{"compound": "5-layer stack of BN in Ab Bc Cb Bc Ab stacking", "system": "stacking sequence read from the bottom up, capital letters denote anions", "method": "optB86b-vdW", "remark": "not checked against measurements", "lattice constant set equal to that of the freestanding monolayer [Å]": 2.510, "per-interface interlayer cohesive energy [meV/Å^2]": 25.42, "potential step (top vacuum minus bottom vacuum) [mV]": 0.0, "perpendicular 2D polarization P⊥ (positive from bottom to top) [pC/m]": 0.000}